Task: estimate the r²SCAN+rVV10 result for the reaction O-H* + Ru(EtCp)2 → O-Ru(EtCp)* + EtCpH (Ru(EtCp)2 = bis(ethylcyclopentadienyl)ruthenium) at a full inhibitor layer of 1,2,4-triazole (bound by triazole + OH* → C2H2N3* + H2O; 3.4 per nm²), less one molecule per cell, on amorphous SiO2 with 4.1 OH per 100 Å² of surface (surface cell area 1.45 nm²) (remark: not checked against measurements; one patch of a glass that a learned potential made; the slab has a lower form).
Answer: transition-state level, with the zero of energy at the separated reactants 1.29 eV, E_a from the adsorbed state 2.19 eV, reaction energy before product desorption, relative to the separated reactants 0.41 eV and reaction energy including product desorption, relative to the separated reactants 1.70 eV